{"formula": "orthorhombic Ca2Zn3Al5", "sg": "Ibam", "xc": "r2SCAN meta-GGA", "lightness (L*)": 80, "a* coordinate in CIELAB color space": 2, "b* value": -2, "C* (CIELAB color)": 3}
{"formula": "ScSnF5", "sg": "C2/c", "xc": "r2SCAN meta-GGA", "bandgap (r2SCAN, SOC not included) [eV]": 4.02}
{"formula": "SrZnAl3", "sg": "Cmcm", "xc": "r2SCAN meta-GGA", "plasma energy [eV]": 4.62, "r.m.s. Fermi speed [×10⁵ m/s]": 8.13, "ρ0λ product [×10⁻¹⁶ Ω m²]": 20.4, "minimum unscreened plasma frequency [eV]": 2.62, "ħω_p (max) [eV]": 5.52, "product of bulk resistivity and mean free path (ρ0λ) along the optimal axis [×10⁻¹⁶ Ω m²]": 15.3}
{"formula": "monoclinic Ba2Am(BO3)2", "sg": "C2/m", "xc": "r2SCAN meta-GGA", "mean net atomic charge of Ba from Bader analysis [e]": 1.57, "mean net atomic charge of Am from Bader analysis [e]": 1.65, "mean net atomic charge of B from Bader analysis [e]": 2.38, "mean net atomic charge of O from Bader analysis [e]": -1.59}
{"formula": "hexagonal Y3PdPt2Sn3", "sg": "P-62m", "xc": "r2SCAN meta-GGA", "E_f [eV/atom]": -1.12}
{"formula": "tetragonal Mg2ZrRh", "sg": "P4mm", "xc": "r2SCAN meta-GGA", "bare Drude plasma energy [eV]": 3.62, "minimum unscreened ħω_p over polarizations [eV]": 3.05, "lowest plasmon excitation energy [eV]": 13.10, "LSPR quality factor −ε′/ε″ (λ = 633 nm)": 0.15, "solar absorptance of an opaque sample [%]": 44, "visible light transmittance of a 10 nm film [%]": 31}
{"formula": "ZrFe4Ge6", "sg": "I-42m", "xc": "r2SCAN meta-GGA", "largest sphere-integrated spin magnetisation [μ_B]": 1.05, "mean spin-splitting energy over the uppermost 1 eV of the occupied bands [eV]": 0.073, "splitting between spin-up and spin-down bands averaged over the bottom 1 eV of empty states [eV]": 0.12, "maximum spin polarisation of the current [%]": 44, "altermagnetic stabilisation energy, min E_other − min EAM [meV per magnetic atom]": 12}
{"formula": "Rb2Ca2(SO4)3", "sg": "P213", "xc": "r2SCAN meta-GGA", "E_f [eV/atom]": -2.26}
{"formula": "CuAgSn", "sg": "F-43m", "xc": "r2SCAN meta-GGA", "bare Drude plasma energy [eV]": 8.36, "lowest plasmon excitation energy [eV]": 11.06, "LSPR quality factor −ε′/ε″ (λ = 633 nm)": 3.5, "solar absorptance of an opaque sample [%]": 21, "visible light transmittance of a 10 nm film [%]": 50, "interband ε2 averaged over 800–2500 nm": 24}
{"formula": "tetragonal Zr2TiSn", "sg": "P4/mmm", "xc": "r2SCAN meta-GGA", "elastic constant C11 [GPa]": 124, "elastic constant C12 [GPa]": 86.4, "elastic constant C13 [GPa]": 88.9, "elastic constant C33 [GPa]": 116, "elastic constant C44 [GPa]": 80.1, "elastic constant C66 [GPa]": 48.6}
{"formula": "monoclinic Ce5Nb2O12", "sg": "C2/m", "xc": "r2SCAN+U", "O 2p PDOS per atom integrated over occupied states": 4.8, "normalized first moment of the occupied O 2p projected density of states about the VBM [eV]": -4.64}
{"formula": "monoclinic CsAuBr4", "sg": "P2_1/c", "xc": "r2SCAN+rVV10", "V/N [Å^3/atom]": 35.1}
{"formula": "orthorhombic BaMo2O5(SeO3)2", "sg": "Cmc2_1", "xc": "r2SCAN + SOC", "spin splitting of the valence band [meV]": 0.00, "conduction band spin-splitting energy [meV]": 0.00}
{"formula": "monoclinic K2Y2HfSe6", "sg": "C2/m", "xc": "r2SCAN+rVV10 shifted to the HSE06 gap", "calculated energy difference ΔE (absorption onset minus band gap) [eV]": 0.85, "optical absorption edge at 10 μm⁻¹ (direct transitions only) [eV]": 3.32, "direct contribution to the absorption coefficient at 589 nm [per μm]": 0.00, "photovoltaic efficiency limit of a 0.5 μm film from direct optical transitions [%]": 2.1}
{"formula": "Sr2Ir5B4", "sg": "Fmmm", "xc": "r2SCAN meta-GGA", "absolute value of the nuclear quadrupole coupling constant of boron [MHz]": 0.788, "highest B NQR frequency [MHz]": 0.425}
{"formula": "monoclinic Bi3AsSe3", "sg": "P2_1/m", "xc": "r2SCAN+rVV10", "elastic constant C46 [GPa]": 5.5}
{"formula": "LTT Nd2NiO4", "xc": "r2SCAN+U", "CBM effective mass [m_e]": 0.66}
{"formula": "chalcopyrite BeGeN2", "xc": "r2SCAN meta-GGA", "linear pressure coefficient of Eg [meV/GPa]": -1.2, "calculated volumetric deformation potential of the energy gap [eV]": 0.25, "calculated change in the smallest direct energy gap per unit volumetric strain [eV]": 0.18, "inverse volume compressibility [GPa]": 209}
{"formula": "triclinic K2BiAuCl6", "sg": "P1", "xc": "r2SCAN + SOC", "spin splitting of the valence band [meV]": 92, "conduction band spin-splitting energy [meV]": 50, "spin-splitting coefficient αCB [eV Å]": 0.24}
{"formula": "triclinic Ba2Sr13", "sg": "P-1", "xc": "r2SCAN meta-GGA", "elastic constant C44 [GPa]": 11.6, "elastic constant C55 [GPa]": 9.2, "elastic constant C66 [GPa]": 8.7, "elastic constant C14 [GPa]": 1.3, "elastic constant C15 [GPa]": 3.3, "elastic constant C16 [GPa]": -4.6}
{"formula": "LaCu3Se3", "sg": "P-31m", "xc": "r2SCAN meta-GGA", "average QTAIM atomic volume of La [Å3]": 21.3, "average QTAIM atomic volume of Cu [Å3]": 14.4, "average QTAIM atomic volume of Se [Å3]": 27.9}
{"formula": "monoclinic Tl2PbPuS4", "sg": "P2/m", "xc": "HSE06 hybrid DFT", "calculated direct band gap [eV]": 0.55}
{"formula": "Na2Ta3S8", "sg": "C2/m", "xc": "r2SCAN meta-GGA", "D(EF) with spin-orbit interaction [per eV per atom]": 0.19, "cohesive energy with SOC [eV/atom]": 4.90}
{"formula": "monoclinic gallium(III) telluride", "sg": "P2_1/c", "xc": "r2SCAN+rVV10", "bulk modulus B [GPa]": 19}